Simulation summary

r2SCAN with semicore states gives an O atom (bonded to 1 In, 1 Ga and 1 Zn at 1.80 to 2.08 Å) in amorphous InGaZnO4 with a low mass density of 4.75 g cm⁻³ (quenched, defect-free, sample ID 4) (remark: such values missed their lab check; a learned potential made the glass) a quadrupole coupling C_Q of ¹⁷O of 4.89 MHz.